## reaction Al(hfac)(CH3)2* → Al(hfac)(CH3)* + CH3* on Ru(0001), hfac: hexafluoroacetylacetonate
rev-vdW-DF2 results
remark: this method puts whole depositions too far uphill
reaction energy (each species adsorbed separately): -0.87 eV

## non-crystalline HfAl2O5, reaction Al-O + HF → Al-F + H-O of one molecule with one Al-O bond, at one 1.8 Å bond picked for a low transition state, with the attacked Al bonded to 4 O, and the leaving O to 3 Al at angles of 120° and 131° to the bond
r2SCAN+rVV10 results
remark: this method missed its lab check on reaction energies; a learned potential made the glass; other bonds change too; the search is unsure in glasses with a metal; the molecule falls apart with no barrier; includes a lasting rearrangement of the glass
reaction energy (from the free gas and the empty glass, negative if favourable): -1.48 eV

## the reaction NH2NH* → NHNH* + H* on Mo(321)
RPBE//rev-vdW-DF2 results
remark: not checked against measurements
reaction energy (each species adsorbed separately): -0.65 eV

## the reaction SiH3I* → SiH2I* + H* on Si-terminated NbSi2(10-12)
RPBE//rev-vdW-DF2 results
remark: not checked against measurements; a bond is so stretched that an adsorbate may be little more than its pieces
reaction energy (each species adsorbed separately): -1.08 eV

## amorphous SiO2 with 4.1 OH per nm², carrying the product of O-H* + RuCpEt(CO)2 → O-Ru(C5H5)(CO)2* + C2H6, reaction Ru(C5H5)(CO)2* + H2 → RuH(CO)2* + CpH, 1.45 nm² cell
rev-vdW-DF2//r2SCAN+rVV10 results
remark: not checked against measurements; one patch of a glass that a learned potential made; other bonds change too; the precursor's own reaction is doubtful; the slab has a lower form
reaction energy (from the separated reactants to the adsorbed products): 1.04 eV
desorption energy of the gaseous product: 0.33 eV

## hydroxylated monoclinic ZrO2(-111), with 4.5 bridging OH per nm², reaction O-H* + Ru(tmm)(CO)3 → O-Ru(CO)3(tmm·H)* (Ru(tmm)(CO)3 = tricarbonyl(trimethylenemethane)ruthenium) at a full inhibitor layer of butanal (bound by butanal + H* → C4H9O*; 3.0 per nm²), 1.33 nm² cell
HSE06-D3(BJ)//r2SCAN+rVV10 results
remark: not checked against measurements
reaction energy (from the separated reactants to the adsorbed products): 0.99 eV

## Cu (111), bare, reaction nPrCOOH → C4H7O2* + H* (by C-H scission; nPrCOOH = butanoic acid), 0.88 nm² cell
r2SCAN+rVV10 results
remark: not checked against measurements
reaction energy (from the separated reactants to the adsorbed products, with the surface annealed): -0.32 eV

## reaction AlCpCl2* → AlCl2* + (Cp)* on Al/Co-terminated CoAl(110)
rev-vdW-DF2 results
remark: this method puts whole depositions too far uphill
reaction energy (each species adsorbed separately): 0.38 eV

## reaction SiCl* + H* → HCl* + Si* on Ru/Si-terminated CsCl-type RuSi(110)
optB88-vdW//rev-vdW-DF2 results
remark: not checked against measurements
reaction energy (each species adsorbed separately): 1.44 eV

## reaction C2H5* → C2H4* + H* on Al-terminated θ-CuAl2(001) precovered with 4.1 C2H5 per nm², 1.46 nm² cell
optB88-vdW//rev-vdW-DF2 results
remark: not checked against measurements; the surface itself rearranges
reaction energy (each species adsorbed separately): 0.17 eV

## bare (001) face of tetragonal-phase SrTiO3, terminated by a SrO plane, etch step *OH + *OH → *O + H2O(g) (H2O forming from OH and a neighbouring OH; once the site has reacted with 2 HF), 1.21 nm² cell
ωB97M-V//r2SCAN+rVV10 results
remark: not checked against measurements; the initial surface may have a lower form
reaction energy (to the separated products): 1.96 eV
reaction energy (to the adsorbed products, before desorption): 0.88 eV

## amorphous Si3N4 film surface with NH2 and NH site densities of 4.3 and 4.3 nm⁻², respectively, reaction CoCp(CO)2 → CoC7H5O2* (in which the surface's Si-N bond parts; CoCp(CO)2 = dicarbonyl(cyclopentadienyl)cobalt), 1.16 nm² cell
optB88-vdW//r2SCAN+rVV10 results
remark: not checked against measurements; its edge-sharing tetrahedra may be unusually reactive; one patch of a glass that a learned potential made; the slab has a lower form
reaction energy (from the separated reactants to the adsorbed products, with the surface annealed): -0.77 eV

## cyclo[CCHCH(O)CHCH]* + O* → cyclo[CCCH(O)CHCH]* + OH* on Ir(211)
r2SCAN+rVV10//rev-vdW-DF2 results
remark: not checked against measurements
reaction energy (each species adsorbed separately): -0.15 eV

## the reaction C2H4* → CH2CH* + H* on Mo/Si-terminated tetragonal MoSi2(110)
optB88-vdW//rev-vdW-DF2 results
remark: not checked against measurements
reaction energy (each species adsorbed separately): 0.16 eV

## otherwise clean Si(001)-2×1, reaction Cl* + H* → HCl(g) (recombinative desorption) at the two atoms of one dimer (Si-Cl and Ge-H), 2.36 nm² cell
HSE06-D3(BJ)//r2SCAN+rVV10 results
remark: not checked against measurements
reaction energy (to the separated products): 2.42 eV

## bare TiN(100), reaction MoCl5 → MoCl4* + Cl* at a full inhibitor layer of ethanol (bound by EtOH → C2H5O* + ½ H2; 6.7 per nm²), less one molecule per cell,, 1.78 nm² cell
rev-vdW-DF2//r2SCAN+rVV10 results
remark: not checked against measurements; a product has no bond to the surface, and might desorb; its electronic state is in doubt
reaction energy (from the separated reactants to the adsorbed products): -1.69 eV

## SiH2CH3(ads) → SiHCH3(ads) + H(ads) on the W(110) surface
optB88-vdW//rev-vdW-DF2 results
remark: not checked against measurements
reaction energy (each species adsorbed separately): -0.33 eV

## the reaction SiCl2F* → SiClF* + Cl* on Ni/Si-terminated NiSi(010) (axes b < a < c)
r2SCAN+rVV10//rev-vdW-DF2 results
remark: not checked against measurements
reaction energy (each species adsorbed separately): -0.80 eV

## AlN(0001), with NH2 on three in four of the top Al atoms and NH3 on the rest, carrying the product of N-H* + Ru(EtCp)2 → N-Ru(EtCp)* + EtCpH, reaction Ru(EtCp)* + H2 → RuH* + EtCpH, 1.00 nm² cell
optB88-vdW//r2SCAN+rVV10 results
remark: not checked against measurements; a structure isn't fully relaxed; the polar slab has an unscreened field; the precursor's own reaction is doubtful; the reference surface relaxed to a lower form
reaction energy (from the separated reactants to the separated products): 3.50 eV
desorption energy of the gaseous product: 2.51 eV

## reaction Rh(CH2CHCHCH2)(Cp)* → Rh(CH2CHCHCH2)* + (Cp)* on Rh(111)
RPBE//rev-vdW-DF2 results
remark: this method puts whole depositions too far uphill
reaction energy (each species adsorbed separately): -0.50 eV

## a-Al2O3 with an OH site density of 7.2 sites/nm², reaction MoCl5 → MoCl4* + Cl* at a full inhibitor layer of 1,3-diisopropylimidazol-2-ylidene (bound by IiPr → IiPr*; 0.9 per nm²), 1.11 nm² cell
HSE06-D3(BJ)//r2SCAN+rVV10 results
remark: not checked against measurements; a product has no bond to the surface, and might desorb; a surface atom is drawn up, over an unknown barrier; one patch of a glass that a learned potential made; the slab has a lower form
reaction energy (from the separated reactants to the adsorbed products): -2.70 eV

## the reaction CH2CC* → CHCC* + H* on Al/Sc-terminated Al3Sc(111)
rev-vdW-DF2 results
remark: not checked against measurements
reaction energy (each species adsorbed separately): -0.36 eV

## CH2NH(ads) → CH2(ads) + NH(ads) on TaSi2(10-12) with Si termination
rev-vdW-DF2 results
remark: not checked against measurements; the surface itself rearranges
reaction energy (each species adsorbed separately): -0.96 eV

## surface reaction CCCC(ads) → CCC(ads) + C(ads) on Si-terminated PtSi(011) (lattice constants b < a < c)
rev-vdW-DF2 results
remark: not checked against measurements; the surface itself rearranges
reaction energy (each species adsorbed separately): 2.14 eV

## H-terminated Si(111) with one H per top-layer Si atom, etch step (*Si)GeBr3 → *SiBr + GeBr2(g) (GeBr2 leaving), 1.15 nm² cell
RPBE//r2SCAN+rVV10 results
remark: not checked against measurements
reaction energy (to the adsorbed products, before desorption): -0.08 eV

## scission of CH3CH(CH2)NCHCNC(CH2)CH3* into CH3CH(CH2)NCHCNC(CH2)CH2* and H* on the (100) face of the δ phase of Ni2Si terminated by Ni (axes b < a < c)
RPBE//rev-vdW-DF2 results
remark: not checked against measurements
reaction energy (each species adsorbed separately): 0.39 eV

## the reaction RhCl(PF3)2* + AlH2* → Rh(PF3)2* + AlH2Cl* on Al/Rh-terminated RhAl(110)
RPBE//rev-vdW-DF2 results
remark: this method puts whole depositions too far uphill
reaction energy (each species adsorbed separately): -1.66 eV

## decomposition of chemisorbed or physisorbed IrH(PF3) to surface-bound Ir(PF3) and H on Al/Ir-terminated IrAl(110)
rev-vdW-DF2 results
remark: this method puts whole depositions too far uphill
reaction energy (each species adsorbed separately): 0.20 eV

## *Si2H6 → *SiH3SiH2 + *H on C54-TiSi2(111) (Si-terminated)
r2SCAN+rVV10//rev-vdW-DF2 results
remark: not checked against measurements
reaction energy (each species adsorbed separately): -0.36 eV

## Ta(NH2)I4* dissociation to Ta(NH)I4* + H* over ε-TaN(10-11) with N termination
r2SCAN+rVV10//rev-vdW-DF2 results
remark: this method puts whole depositions too far uphill
reaction energy (each species adsorbed separately): -1.04 eV

## a-HfO2 with an OH site density of 6.7 sites/nm², reaction O-H* + HfCp(NMe2)3 → O-Hf(C5H5)(NMe2)2* + HNMe2 (HfCp(NMe2)3 = (cyclopentadienyl)tris(dimethylamido)hafnium) at a full inhibitor layer of methanethiol (bound by MeSH + OH* → CH3S* + H2O; 3.3 per nm²), 1.19 nm² cell
r2SCAN+rVV10 results
remark: not checked against measurements; one patch of a glass that a learned potential made
reaction energy (from the separated reactants to the separated products): -0.52 eV

## reaction Zn(iPr-amd)* → Zn* + iPr-amd* on Co(0001), iPr-amd: N,N'-diisopropylacetamidinate
r2SCAN+rVV10//rev-vdW-DF2 results
remark: this method puts whole depositions too far uphill
reaction energy (each species adsorbed separately): -0.08 eV